DFT results

BiIn2O4Sb [P2/m] by SevenNet-0 (machine-learned potential) => energy of mixing ΔE_mix (reference states: InBiO2 and InSbO2, both in space group R-3m) 1.436 meV per atom